Calculated properties

formula; space group; system; theory; result
PbB2CGe; Ima2, #46; at 9 GPa; PBEsol; "unit-cell parameter a 8.008 Å; cell parameter along the b axis 6.366 Å; lattice constant c 5.514 Å; mass per unit volume 7.407 g/cm3; mean distance to the closest neighbouring atom 1.847 Å; distance from germanium to the closest atom in its first coordination shell 1.966 Å"
W2ZnMgO8; P2, #3; at 8 GPa; PBE; "unit-cell parameter a 4.652 Å; cell parameter along the b axis 5.667 Å; lattice constant c 4.910 Å; mass per unit volume 7.510 g/cm3; mean distance to the closest neighbouring atom 1.877 Å; distance from zinc to the closest atom in its first coordination shell 2.010 Å"
Hg3SSeTe; Imm2, #44; -; r2SCAN; "unit-cell parameter a 4.430 Å; cell parameter along the b axis 4.431 Å; lattice constant c 18.54 Å; mass per unit volume 7.667 g/cm3; mean distance to the closest neighbouring atom 2.669 Å"
Co6GdGe6; Cmcm, #63; -; PBE+U; "unit-cell parameter a 7.877 Å; cell parameter along the b axis 17.68 Å; lattice constant c 5.113 Å"